First-principles data

| compound | symmetry | system | theory | remark | result | experimental value |
|---|---|---|---|---|---|---|
| layered LiO2V | R-3m, no. 166 | double counting: following, kelvin: 600 | PBEsol+DMFT at 600 K, paramagnetic | - | E_g (DMFT, paramagnetic) 0.5 eV; largest long-time local moment (z component, paramagnetic DMFT) 1.9 Bohr magnetons; largest equal-time local moment ⟨m_z²⟩^(1/2) from dynamical mean-field theory (DMFT) 2.13 Bohr magnetons | - |
| AgInMg3S5 | C2/m, no. 12 | - | DFT-r2SCAN | - | calculated band gap 0.88 eV | - |
| CrGaIr3Zn | P4/nmm, no. 129 | - | DFT-r2SCAN | - | cell volume per atom 13.7 A^3/atom | - |
| BeI4Li4Te | P3m1, no. 156 | - | DFT-r2SCAN | - | volumetric mass density 4.28 g/cc; decomposition energy ΔE_d (compound minus competing phases) 69 meV atom⁻¹; E_coh 2.88 eV/atom | - |
| Co3MnO4 | Pmn21 | - | r2SCAN+U | - | largest site-resolved magnetic moment 3.96 Bohr magnetons; saturation magnetic polarisation J_s 0.48 T; magnetic energy difference ΔE = E_other − E_FM (lowest-energy other order) -90 meV per magnetic atom | - |
| MnF4 | P-1 | - | r2SCAN+U | the magnetic order is undecided | largest site-resolved magnetic moment 3.16 Bohr magnetons; saturation magnetic polarisation J_s 0.58 T; magnitude of the spin polarization at the Fermi level 100 %; magnetic energy difference ΔE = E_other − E_FM (lowest-energy other order) 2.5 meV per magnetic atom | - |
| FeIZr | P-3m1, no. 164 | without spin polarization | r2SCAN+rVV10 | - | cell volume per atom 23.2 A^3/atom | - |
| AgBiO3 | R-3 | - | DFT-HSE06 | - | calculated band gap 0.00 eV | optical gap = 0.87 eV (diffuse reflectance) |